Simulation summary

At the HSE06@PBE level, Al1 B1 N1 P1 (No. 156) ((0001) biaxial strain, ε = +1.6%) shows a computed band-gap energy of 2.09 eV.